First-principles data

When PdNiGeSi (Pmc2<sub>1</sub>, No. 26) is calculated with DFT-PBEsol, the E<sub>f</sub> is -0.5 eV per atom. Experiment gives MnGaGe (Cu2Sb type, P4/nmm) an ordered moment of 1.66 μB (for Mn, M(I) site). When MnGaGe (Fmmm, No. 69) is calculated with DFT-r2SCAN, the D(E) averaged from about 0.4 eV below to about 0.4 eV above E<sub>F</sub> is 0.469 states/eV per atom, the spin polarisation of the electronic states near the Fermi level is -17.88 % and the largest single-site spin moment (m<sub>max</sub>) is 3.264 μ_B. When Mo<sub>2</sub>Cu (I4/mmm, No. 139) is calculated with TPSS, the volume is 15 Å3/atom. When Ge2N2O (phase not stated) is measured, the refractive index is 1.8 (film, GeO2 layer nitrided by long ammonia anneal). When Ge<sub>2</sub>N<sub>2</sub>O (Cmc2<sub>1</sub>, No. 36) (uniaxially strained by +3% along [010]) is calculated with HSE06+BSE, the BSE refractive index at 589 nm is 2.083. We ran vdW-DF2 on Ti<sub>2</sub>WSi<sub>6</sub> (C222, No. 21) and found that its D(E) averaged from about 0.2 eV below to about 0.2 eV above E<sub>F</sub> is 0.282 states/eV per atom. We ran PET-MAD-S 1.6+D3(BJ) (machine-learned potential) on CaCl<sub>2</sub> (calcium chloride) (R-3m, No. 166) and found that its highest Γ-point phonon frequency of the simulation cell is 303.3 cm⁻¹. We ran rVV10 on LaFBr2 (P63/mmc) and found that its volume is 27 Å3/atom. We ran optB88-vdW on NbS<sub>2</sub> (niobium disulfide) (R3m, No. 160) (using the NbSe<sub>2</sub> cell parameters) and found that its D(E) averaged from about 0.2 eV below to about 0.2 eV above E<sub>F</sub> is 1.121 states/eV per atom and its average Fermi velocity is 1.716 10⁵ m/s. When HfSnO<sub>4</sub> (I-4m2, No. 119) (-0.8% isotropic strain within the (110) plane) is calculated with DFT-PBEsol, the volume is 14 Å3/atom. We ran DFT-PBEsol on SnSi<sub>4</sub> (I-4m2, No. 119) and found that its lowest q = 0 optical phonon frequency ν<sub>opt</sub> (minus sign if imaginary) is 58.15 cm⁻¹. When Sr2AgAuO4 (C2/m) is calculated with MS0, the computed energy gap is 1.7 eV. When Cs<sub>5</sub>AgCl<sub>4</sub> (I4/mmm, No. 139) (uniaxially strained by +0.8% along [001]) is calculated with r2SCAN+SOC, the computed lowest direct band-gap energy E<sub>dir</sub> is 1.675 eV. When unstrained PdTe (NiAs type, P63/mmc) is measured, a = 4.13, c = 5.66 Å. When unstrained PdTe (kotulskite, nickeline type, P63/mmc) is measured, the density is 9.18 g/cm³. We ran DFT-r2SCAN on kotulskite (PdTe) (P63/mmc) (+1% biaxial strain in the (0001) plane) and found that its unit cell dimension a is 4.226 Å, its c-axis length is 5.678 Å, its ρ is 8.851 g/cm^3, its mean NN distance is 2.823 Å, its smallest first-neighbour distance of palladium is 2.823 Å and its d<sub>max</sub> from Pd to its first coordination shell is 2.839 Å. We ran DFT-PBEsol on Cd3Hg2Zn2Se7 (R3m) and found that its bulk modulus K is 54 GPa. When CaCdOS (P6<sub>3</sub>mc, No. 186) (using the CaCdOSe cell parameters) is calculated with AM05, the computed energy gap is 1.6 eV. We ran r2SCAN0 on orthorhombic lanthanum indate (uniaxially strained by -1.5% along [100]) and found that its computed lowest direct band-gap energy E<sub>dir</sub> is 5.652 eV, its energy relative to the unstrained structure is 1.669 meV per atom and its σ<sub>uniaxial</sub> (tensile > 0) is -2.568 GPa.